Simulation summary

Formula	Space group	Functional	Remark	Result
Ni2RhB	Cmcm	DFT-r2SCAN	-	ε_1 at 633 nm -12; ε_2 at 633 nm 21
In3PaSn2Te6	C2/m	r2SCAN+rVV10	-	formation energy -0.46 eV/atom
rhombohedral Na2RuTeO6	R3, #146	r2SCAN+SOC	-	MAE/V -5.16 MJ/m³; MAE -4.1 meV per magnetic atom; spin magnetization 0.18 T
tetragonal CsN3	I4/mcm	r2SCAN shifted to the HSE06 gap	-	ordinary refractive index at 589 nm 1.86; refractive index along the c axis at 589 nm 1.51
monoclinic AuAsO4	Cc, #9	r2SCAN+rVV10	-	hull distance 102 meV/atom; cohesive energy (E_coh) 3.77 eV/atom; theoretical density 6.31 g/cm3; formation energy E_f calculated with spin–orbit coupling (SOC) -0.740 eV/atom
SrMgSnCl6	P42nm	r2SCAN+rVV10	-	Bader volume averaged over Sr sites 18.9 Å3; Bader volume averaged over Mg sites 5.6 Å3; Bader volume averaged over Sn sites 22.6 Å3; Bader volume averaged over Cl sites 34.4 Å3
Mn3Fe9Co	P1	DFT-r2SCAN	-	maximum ρλ over the transport axes 22.6 ×10⁻¹⁶ Ω m²; spin polarization of the current 74 %
monoclinic Ti4Mo2C3S3	C2/c, #15	DFT-r2SCAN	-	bare plasma frequency ω_pl 2.48 eV; root-mean-square Fermi velocity 3.12 ×10⁵ m/s; electrical resistivity times electron MFP 26.2 ×10⁻¹⁶ Ω m²; min. plasma freq. 2.06 eV; ħω_p (max) 2.69 eV; ρλ along the most favorable axis 22.6 ×10⁻¹⁶ Ω m²
cubic MgTiIrZn	F-43m, #216	DFT-r2SCAN	metallic, and in good metals electrons carry most of the heat	electronic part of the thermal conductivity at 300 K derived from the electrical resistivity via the W–F law 19 W/m·K; Pugh's ductility index (B/G) 2.77; longitudinal elastic wave velocity (v_l) 4.90 km/s; speed of sound (transverse waves) 2.42 km/s; mean sound velocity v_m 2.71 km/s; Debye temperature θ_D 327 K; κ_min 0.89 W/m·K
LaYSeS	R3m	DFT-r2SCAN	-	principal EFG component V_zz at the La site -1.68 ×10²¹ V/m²; quadrupole asymmetry parameter for lanthanum 0.00; magnitude of the La quadrupole coupling constant 8.36 MHz; highest zero-field quadrupole resonance frequency of the La nuclei 1.79 MHz; principal EFG component V_zz at the Y site 0.37 ×10²¹ V/m²; quadrupole asymmetry parameter for yttrium 0.00
cubic Ca4Rh7As6	Im-3m, #229	DFT-r2SCAN	-	average volume per atom 17.1 Å³/atom
monoclinic RbAlThS4	P2_1/m, #11	r2SCAN+rVV10	-	Bader volume averaged over Rb sites 28.4 Å3; Bader volume averaged over Al sites 4.8 Å3; Bader volume averaged over Th sites 20.8 Å3; Bader volume averaged over S sites 32.7 Å3
orthorhombic Mn5Ni	Amm2, #38	DFT-r2SCAN	metallic, and in good metals electrons carry most of the heat	Pugh's ductility index (B/G) 1.65; longitudinal elastic wave velocity (v_l) 5.01 km/s; speed of sound (transverse waves) 2.90 km/s; mean sound velocity v_m 3.22 km/s; Debye temperature θ_D 403 K; κ_min 1.1 W/m·K
monoclinic Yb2Si5N8	Cc, #9	DFT-HSE06	-	calculated bandgap 2.16 eV
monoclinic C18H18Br2N2	P2_1/c, #14	DFT-HSE06	-	calculated minimum direct band gap 4.18 eV; bandgap calculated with spin–orbit coupling (SOC) 4.15 eV
RbLiZnO2	I-4m2	DFT-r2SCAN	-	m_n* parallel to the (001) plane 0.35 m_e; electron effective mass along [001] 0.37 m_e